Q: What does r2SCAN, against HSE06's band edges give for Sb on Bi's site in Bi2(SeO3)2(SeO4) (C2/c)?
A: The donor ionization energy is 3.61 eV, the acceptor ionization energy is 2.75 eV, the depth of the deepest CTL from the closest band edge is 2.25 eV, the defect-related photoluminescence (PL) peak energy is 2.60 eV and the classical capture barrier is 1.36 eV.

Q: What does a hydrogen-like model (on r2SCAN's band mass) give for an Ag interstitial defect (Ag_{i}) in MgSiAsP (#24) (remark: a hydrogen-like estimate)?
A: The donor ionization energy is 0.04 eV and the depth of the deepest CTL from the closest band edge is 0.04 eV.

Q: What does r2SCAN, against HSE06's band edges give for a S interstitial defect (S_{i}) in InGa2AlO6 (#15)?
A: The donor ionization energy is 2.06 eV, the acceptor ionization energy is 3.73 eV and the depth of the deepest CTL from the closest band edge is 1.79 eV.

Task: estimate the r2SCAN+rVV10, against HSE06's band edges result for Bi replacing Se (BiSe) in HgZn2Se3 (#9).
Answer: donor ionization energy 0.92 eV, acceptor ionization energy 0.85 eV and depth of the deepest CTL from the closest band edge 0.59 eV

Task: estimate the a hydrogen-like model (on r2SCAN's band mass) result for interstitial Cu in zinc-blende InP (F-43m) (remark: a hydrogen-like estimate).
Answer: donor ionization energy 0.01 eV and depth of the deepest CTL from the closest band edge 0.01 eV

Q: What does r2SCAN, against HSE06's band edges give for a Mg interstitial defect (Mg_{i}) in X2-Y2SiO5 (#15)?
A: The donor ionization energy is 0.99 eV and the depth of the deepest CTL from the closest band edge is 1.04 eV.

Task: estimate the r2SCAN, against HSE06's band edges result for interstitial Ni in SrMg2O3 (Immm).
Answer: donor ionization energy 2.48 eV and depth of the deepest CTL from the closest band edge 2.48 eV

Q: What does r2SCAN+rVV10, against HSE06's band edges give for Ge replacing Te (GeTe) in CdZn4Te4Se (#44)?
A: The donor ionization energy is 1.76 eV, the acceptor ionization energy is 0.65 eV and the depth of the deepest CTL from the closest band edge is 0.85 eV.

Q: What does r2SCAN, against HSE06's band edges give for As replacing Th (AsTh) in K2SrTh2Mo6O24 (#2)?
A: The donor ionization energy is 1.98 eV, the acceptor ionization energy is 2.04 eV and the depth of the deepest CTL from the closest band edge is 1.98 eV.

Q: What does r2SCAN, against HSE06's band edges give for a Ni interstitial defect (Ni_{i}) in alpha-La2W2O9?
A: The donor ionization energy is 0.58 eV and the depth of the deepest CTL from the closest band edge is 1.49 eV.

Q: What does r2SCAN+rVV10, against HSE06's band edges give for interstitial Li in Sb8Se9S3 (P-1)?
A: The donor ionization energy is 0.18 eV, the acceptor ionization energy is 1.31 eV and the depth of the deepest CTL from the closest band edge is 0.18 eV.

Task: estimate the r2SCAN+rVV10, against HSE06's band edges result for a Li interstitial defect (Li_{i}) in N6S5 (#15).
Answer: donor ionization energy 0.99 eV and depth of the deepest CTL from the closest band edge 0.99 eV

Q: What does r2SCAN, against HSE06's band edges give for Mo replacing Sn (MoSn) in TiSn7O16 (#71)?
A: The donor ionization energy is 0.55 eV and the depth of the deepest CTL from the closest band edge is 1.58 eV.

Task: estimate the r2SCAN, against HSE06's band edges result for Al on Ge's site in MgGeO3 (Pbca).
Answer: donor ionization energy 4.69 eV

Task: estimate the r2SCAN, against HSE06's band edges result for Nb replacing Mo (NbMo) in RbLaMo2O8 (#126).
Answer: donor ionization energy 3.70 eV, depth of the deepest CTL from the closest band edge 1.61 eV, acceptor ionization energy 1.61 eV, classical capture barrier 1.82 eV and acceptor-related emission peak energy 2.82 eV

Q: What does a hydrogen-like model (on r2SCAN's band mass) give for a Cd interstitial defect (Cd_{i}) in CuHg2AlSe4 (#82) (remark: a hydrogen-like estimate)?
A: The donor ionization energy is 0.00 eV and the depth of the deepest CTL from the closest band edge is 0.01 eV.

Task: estimate the r2SCAN, against HSE06's band edges result for a H interstitial defect (H_{i}) in Ca4Ta6O19 (#197).
Answer: donor ionization energy 0.11 eV, depth of the deepest CTL from the closest band edge 0.11 eV and H⁺ interstitial formation energy at the top of the valence band (chemical potential from H2 gas) -2.72 eV

Task: estimate the r2SCAN, against HSE06's band edges result for an Al interstitial defect (Al_{i}) in Sr2La2O5 (#64).
Answer: donor ionization energy 1.04 eV, acceptor ionization energy 4.43 eV and depth of the deepest CTL from the closest band edge 1.17 eV

Task: estimate the r2SCAN+rVV10, against HSE06's band edges result for a C interstitial defect (C_{i}) in β-SnS.
Answer: donor ionization energy 0.45 eV, acceptor ionization energy 0.12 eV and depth of the deepest CTL from the closest band edge 0.12 eV

Task: estimate the r2SCAN, against HSE06's band edges result for interstitial Ni in Al2Si2O7 (C2/c).
Answer: donor ionization energy 2.42 eV and depth of the deepest CTL from the closest band edge 2.42 eV

Q: What does r2SCAN, against HSE06's band edges give for Mn replacing Al (MnAl) in Sr12Al14O33 (#82)?
A: The donor ionization energy is 1.94 eV, the acceptor ionization energy is 2.50 eV, the depth of the deepest CTL from the closest band edge is 0.89 eV, the defect-related photoluminescence (PL) peak energy is 0.44 eV and the classical capture barrier is 0.03 eV.

Q: What does r2SCAN, against HSE06's band edges give for vanadium replacing Ag in Ag3Cu3P2S8 (#1)?
A: The donor ionization energy is 0.92 eV, the acceptor ionization energy is 1.83 eV and the depth of the deepest CTL from the closest band edge is 0.92 eV.

Q: What does r2SCAN, against HSE06's band edges give for N replacing O (NO) in beta-Al2TiO5?
A: The donor ionization energy is 2.50 eV, the acceptor ionization energy is 2.25 eV and the depth of the deepest CTL from the closest band edge is 2.25 eV.

Q: What does r2SCAN, against HSE06's band edges give for a S interstitial defect (S_{i}) in In3AlO6 (#148)?
A: The donor ionization energy is 1.34 eV and the depth of the deepest CTL from the closest band edge is 1.61 eV.